crystal	symmetry	case	functional	mean distance to the nearest neighbour [Å]	shortest distance from Se to its first shell of neighbours [Å]	longest distance from Se to its first shell of neighbours [Å]
alpha-SeSn	Pnma	+2.25% shear strain between [010] and [100]	r2SCAN+rVV10	2.753	2.753	2.772